ordered Ga0.5Al0.5As(11-20) surface in P3m1 (film thickness 4.0 Å) was studied in PBE+D3, where its ionization energy equals 5.5 eV.